Calculated properties

| Formula | Symmetry | System | Theory | Calculated minimum direct band gap [eV] |
|---|---|---|---|---|
| Sc₄GeTe₄ | C2/m | (110) surface plane, 7.6 Å thick layer | hybrid DFT (HSE06) | 1.157 |
| monoclinic aluminum niobate | C2/m | (110) surface plane, 3.6 Å thick layer | mTASK | 5.471 |